DFT results

| crystal | symmetry | system | method | mean electron mass [electron masses] |
|---|---|---|---|---|
| BaZrN₂ (barium zirconium nitride) | No. 129 | +3% uniaxial strain along [001] | DFT-HSE06 | 0.34 |
| scandium orthoniobate | No. 65 | +1.6% uniaxial strain along [100] | DFT-PBEsol | 0.80 |
| Sc₃GaAlSb₅ (scandium gallium aluminum antimonide) | No. 44 | - | DFT-PBEsol | 0.26 |
| YVO4 | I41/amd | -2% biaxial strain in the (100) plane | DFT-r2SCAN | 1.16 |